Computed values

Compound & Functional & Remark & Result \\
\hline
crystalline Rh on a-Al$_{2}$O$_{3}$ & r2SCAN with HSE06 band edges & a learned potential made the glass; doubtful & p-type SBH 3.533 eV \\
W(110) on Y2SiO5(001) (X2 oxyorthosilicate structure) & r2SCAN+rVV10 & this method failed a lab check: a work of adhesion's change between two substrates & interfacial work of separation 1.46 J/m2; work of adhesion (capped at twice the metal surface energy) 1.46 J/m2; contact angle θ 129 ° \\
CuZn(110) bonded to polar orthorhombic hafnia-type HfO$_{2}$(100) & r2SCAN+rVV10 & - & separation between the metal and substrate slabs 1.84 Å \\
Si(110) covered by ErSi, with B segregation & DFT (r2SCAN) & - & interface energy 1.02 J/m2 \\
P6/mmm TaB2(10-11) on R-3c Ga2O3(0001) & r2SCAN+rVV10 with HSE06 band edges & this method failed a lab check: a barrier's change between two metals on one substrate & n-type SBH 1.44 eV; p-type SBH 3.19 eV \\
LaS(100) (Fm-3m) on a Ru$_{4}$Si$_{3}$(001) (Pnma) substrate & r2SCAN+rVV10 & - & interfacial work of separation 2.46 J/m2; shortest film–substrate distance 2.44 Å; work function of LaS minus that of Ru$_{4}$Si$_{3}$ -2.61 eV \\
TiS$_{2}$(0001) (P-3m1)/BaCO$_{3}$(100) (Pnma) & r2SCAN+rVV10 with HSE06 band edges & - & valence band step from BaCO$_{3}$ to TiS$_{2}$ 0.69 eV; conduction band step from BaCO$_{3}$ to TiS$_{2}$ -4.96 eV \\
AlGaN$_{2}$(10-10) covered by IrGe & DFT (r2SCAN) & - & interface energy 1.69 J/m2 \\
ZrPtGe(100) (Pnma) on a KMgH$_{3}$(100) (Pm-3m) substrate & r2SCAN+rVV10 & - & shortest film–substrate distance 1.98 Å \\
ZnRh$_{2}$O$_{4}$(110) (Fd-3m)/BaBiO$_{3}$(10-1) (C2/m) & r2SCAN+rVV10 with HSE06 band edges & - & valence band step from BaBiO$_{3}$ to ZnRh$_{2}$O$_{4}$ -0.67 eV; conduction band step from BaBiO$_{3}$ to ZnRh$_{2}$O$_{4}$ 1.67 eV \\
BeTe(001) covered by ScAs & r2SCAN with HSE06 band edges & this method failed a lab check: a barrier's change between two contacts on one III–V crystal; this method failed a lab check: a barrier's change between two nitrides or other such compounds on Si or Ge & n-type SBH 1.69 eV; p-type SBH 0.72 eV \\
In0.125Al0.875As0.375P0.625/In0.1875Al0.8125As0.1875P0.8125 on AlP(001) & HSE06 + SOC & - & conduction band step from In$_{0.125}$Al$_{0.875}$As$_{0.375}$P$_{0.625}$ to In$_{0.1875}$Al$_{0.8125}$As$_{0.1875}$P$_{0.8125}$ 0.021 eV; valence band step from In$_{0.1875}$Al$_{0.8125}$As$_{0.1875}$P$_{0.8125}$ to In$_{0.125}$Al$_{0.875}$As$_{0.375}$P$_{0.625}$ 0.137 eV; calculated bandgap of In$_{0.125}$Al$_{0.875}$As$_{0.375}$P$_{0.625}$ 1.829 eV; calculated bandgap of In$_{0.1875}$Al$_{0.8125}$As$_{0.1875}$P$_{0.8125}$ 1.987 eV \\
GaP(001) covered by Hf & r2SCAN with HSE06 band edges & this method failed a lab check: a barrier's change between two contacts on one III–V crystal; this method failed a lab check: a barrier's change between two nitrides or other such compounds on Si or Ge & n-type SBH 1.17 eV; p-type SBH 1.06 eV \\
CuGaSe$_{2}$(110) (I-42d)/AlAs(110) (F-43m) & hybrid DFT (HSE06) & this method missed its lab check & conduction band step from AlAs to CuGaSe$_{2}$ -0.46 eV \\
PtTe2 on AlGaN2(000-1) & DFT (r2SCAN) & - & interface energy 1.80 J/m2 \\
a-Si$_{0.9}$Zn$_{0.1}$O$_{1.9}$/4H-SiC heterojunction & r2SCAN with hybrid band edges & a learned potential made the glass & hole barrier height 3.582 eV \\
Pt(111) bonded to MoO$_{2}$(−101) & r2SCAN+rVV10 & - & separation between the metal and substrate slabs 1.81 Å \\
crystalline CuNi on a-HfO$_{2}$, with 7 interfacial O atoms per nm² & DFT (r2SCAN) & a learned potential made the glass & Φ$_{m}$ of the separated electrode 6.258 eV; work per unit area to separate the interface without relaxation 2.210 J/m2 \\
1L-phosphorene/1L-SiH & r2SCAN+rVV10 with HSE06 band edges & this method failed a lab check: barrier for holes & valence band step from phosphorene to SiH -0.138 eV \\
HfO$_{2}$(010) (Pbca)/YCuO$_{2}$(10-10) (P6$_{3}$/mmc) & r2SCAN+rVV10 with HSE06 band edges & - & valence band step from YCuO$_{2}$ to HfO$_{2}$ -1.81 eV; conduction band step from YCuO$_{2}$ to HfO$_{2}$ 0.27 eV \\
TbMg(100) (Pm-3m) on a CuRhO$_{2}$(01-12) (R-3m) substrate & r2SCAN+rVV10 & this method failed a lab check: work of separation & interfacial work of separation 3.87 J/m2 \\
Co$_{2}$Si(101) (Pnma) on a CaMg$_{2}$Bi$_{2}$(10-11) (P-3m1) substrate & r2SCAN+rVV10 & - & shortest film–substrate distance 2.40 Å; interface dipole potential step ΔV 1.70 eV \\
Ag$_{2}$F(10-10) (P-3m1) on an InSe(0001) (P6$_{3}$/mmc) substrate & r2SCAN+rVV10 & this method failed a lab check: work of separation & interfacial work of separation 0.52 J/m2 \\
P63/mmc Ti2GaC(10-10) on C2/m Al2O3(100) & r2SCAN+rVV10 & - & shortest film–substrate distance 2.16 Å; interface dipole potential step ΔV 1.25 eV \\
CuTe(001) (Pmmn) on a CdSe(11-20) (P6$_{3}$mc) substrate & r2SCAN+rVV10 & - & shortest film–substrate distance 3.57 Å; interface dipole potential step ΔV -0.24 eV \\
Ni$_{5}$Ge$_{3}$(110) (C2) on a Pt$_{2}$Ge(10-10) (P-62m) substrate & r2SCAN+rVV10 & - & interfacial work of separation 3.14 J/m2; shortest film–substrate distance 2.40 Å; work function of Ni$_{5}$Ge$_{3}$ minus that of Pt$_{2}$Ge -0.43 eV \\
AlGaSb$_{2}$(001) covered by NbIr & r2SCAN with HSE06 band edges & this method failed its lab check & n-type SBH 0.50 eV; p-type SBH 0.35 eV \\
Ir2Si on Si(111), with segregated Sc & r2SCAN with HSE06 band edges & this method failed its lab check & n-type SBH 0.76 eV; p-type SBH 0.36 eV \\
Fe$_{4}$N(110) (Pm-3m) deposited on Cu$_{3}$NbSe$_{4}$(110) (P-43m) & r2SCAN+rVV10 with HSE06 band edges & this method failed a lab check: a barrier's change between two metals on one substrate & n-type SBH 0.67 eV; p-type SBH 1.48 eV \\
Zr$_{9}$S$_{2}$(001) (I4$_{1}$/amd) deposited on MgS(100) (Fm-3m) & r2SCAN+rVV10 with HSE06 band edges & this method failed a lab check: a barrier's change between two metals on one substrate & n-type SBH 0.87 eV; p-type SBH 2.97 eV \\
La on diamond(111) & DFT (r2SCAN) & - & interface energy 2.09 J/m2 \\
TiN(100) (Fm-3m) deposited on CaSe(100) (Fm-3m) & r2SCAN+rVV10 with HSE06 band edges & this method failed a lab check: a barrier's change between two metals on one substrate & n-type SBH 0.22 eV; p-type SBH 2.63 eV \\